Computed values

amorphous GaZnO_x (Ga/Zn = 2/1), O atom (bonded to 3 Ga and 1 Zn; 3.21 Å from the defect) at an O vacancy (charge 0; the missing O was bonded to 2 Ga and 1 Zn; nearest metals Zn at 1.3 Å, Ga at 1.6 Å, Ga at 2.8 Å, Ga at 3.2 Å and Ga at 3.5 Å); r2SCAN (remark: such values missed their lab check; a learned potential made the glass; includes a lasting rearrangement of the glass); C_Q(¹⁷O) 2.53 MHz; EFG asymmetry parameter η 0.21
amorphous GaZnO_x (Ga/Zn = 5/1), O atom (bonded to 3 Ga; 3.11 Å from the defect) at interstitial H (charge -1; as a hydroxyl; nearest metals Ga at 2.3 Å, Ga at 2.5 Å, Ga at 2.6 Å, Zn at 2.7 Å and Ga at 2.9 Å); LAK on r2SCAN geometries (remark: such values missed their lab check; a learned potential made the glass; metals trap two of the electrons); C_Q(¹⁷O) 5.49 MHz
amorphous In-Ga-Zn oxide (In:Ga:Zn = 2:1:3), O atom (bonded to 2 In and 2 Zn; 3.86 Å from the defect) at two interstitial H from a split H2 (charge 0; as one H on metal and a hydroxyl; the metals nearest to either H are Zn at 1.7 Å, Zn at 1.8 Å, Zn at 2.2 Å, In at 2.6 Å and In at 2.8 Å); HSE06 on r2SCAN geometries (remark: such values missed their lab check; a learned potential made the glass); C_Q(¹⁷O) -2.26 MHz
amorphous In-Ga oxide (In:Ga = 1:5), O atom (bonded to 3 Ga at 1.85 to 1.95 Å), defect-free, quenched sample 7; r2SCAN with semicore states (remark: such values missed their lab check; a learned potential made the glass); C_Q(¹⁷O) 6.59 MHz
amorphous In-Ga-Zn-O (In:Ga:Zn = 3:2:1), O atom (bonded to 2 In, 1 Ga and 1 Zn; 3.33 Å from the defect) at interstitial H (charge -1; as H on metal; nearest metals In at 1.8 Å, Ga at 2.5 Å, Zn at 2.7 Å, In at 3.0 Å and Ga at 3.1 Å); HSE06 on r2SCAN geometries (remark: such values missed their lab check; a learned potential made the glass; usually not the lowest form at this charge); C_Q(¹⁷O) 3.24 MHz
amorphous In-Ga-Zn-O (In:Ga:Zn = 1:4:1), O atom (bonded to 2 Ga and 1 Zn; 3.90 Å from the defect) at an O vacancy holding one H (charge -1; as H on metal; the missing O was bonded to 1 In, 1 Ga and 1 Zn; nearest metals Ga at 1.7 Å, In at 2.0 Å, Zn at 2.2 Å, Ga at 3.2 Å and Ga at 3.7 Å); HSE06 on r2SCAN geometries (remark: such values missed their lab check; a learned potential made the glass; metals trap two of the electrons, and in HSE06 such forms are almost never as stable as charge +1); C_Q(¹⁷O) 6.23 MHz
amorphous InGaO_x (In/Ga = 2/1), O atom (neighbours In at 2.12 Å (which has 5 O), In at 2.13 Å (5 O), Ga at 2.20 Å (5 O), In at 2.38 Å (6 O); 2.22 Å from the defect) at an O vacancy (charge +2; the missing O was bonded to 4 In; nearest metals In at 2.2 Å, In at 2.3 Å, In at 2.3 Å, In at 2.5 Å and In at 3.6 Å); r2SCAN (remark: such values missed their lab check; a learned potential made the glass); C_Q(¹⁷O) -2.90 MHz; EFG asymmetry parameter η 0.45
amorphous In-Ga-Zn-O (In:Ga:Zn = 2:3:1), O atom (bonded to 3 In and 1 Zn; 2.72 Å from the defect) at an O vacancy (charge 0; the missing O was bonded to 1 In, 1 Ga and 2 Zn; nearest metals Ga at 1.3 Å, Zn at 1.8 Å, Zn at 1.9 Å, In at 2.4 Å and In at 3.3 Å); HSE06 on r2SCAN geometries (remark: such values missed their lab check; a learned potential made the glass; the sign means little, as η is near 1); C_Q(¹⁷O) 1.82 MHz